{"formula": "InAs (indium monoarsenide)", "sg": "F-43m, cubic", "case": "Zn substituting for In at the (110) antiphase boundary, translated along the interface relative to the ideal geometry, total charge -1", "xc": "r²SCAN", "Q_Bader(Zn), site nearest the fault plane [e]": 0.42, "distance between zinc and its closest atom, for Zn on the site nearest the fault plane [Å]": 2.471, "net atomic charge of Zn from Bader analysis, far from the fault [e]": 0.61, "dNN(Zn) far from the fault [Å]": 2.486}
{"formula": "clean amorphous InGaZnO4", "case": "surface Zn atom (bonded to 3 O, and to O of the adsorbate; 1.8 Å below the adsorbate-free surface's top heavy atom) beside intact adsorbed dicobalt hexacarbonyl tert-butylacetylene, surface concentration Γ = 0.86 nm⁻²", "xc": "r²SCAN on r²SCAN+rVV10 geometries", "remark": "one small patch, and a learned potential made the glass", "Bader charge on Zn in the ground state [e]": 1.30, "Q_Bader of Zn (final state, incl. core-hole charge) [e]": 1.89}